[transition-state theory on rev-vdW-DF2//r²SCAN+rVV10 (no better than guessing on published processes)] TiN(111), with a full layer of NH in the places of the next N versus amorphous HfO2 with 6.7 OH per nm², initial uptake of tetrakis(dimethylamido)hafnium after the inhibitor butanethiol (100 Pa; a full layer wherever it stays), precursor gas at 10 Pa (remark: this method missed its lab check on sticking probabilities; first steps on ideal surfaces, not a film's selectivity; one patch of a glass that a learned potential made; the limits are for a further step that takes 1 s or no time; this approach missed its lab check on selectivity; uptake on HfO2 may be too low): lower limit of log10 of the uptake rate on NH-covered TiN over that on HfO2 (150 °C) = -10.4, lower limit of log10 of the uptake rate on NH-covered TiN over that on HfO2 (250 °C) = -9.8, upper limit of log10 of the uptake rate on NH-covered TiN over that on HfO2 (150 °C) = -1.1, upper limit of log10 of the uptake rate on NH-covered TiN over that on HfO2 (250 °C) = -0.4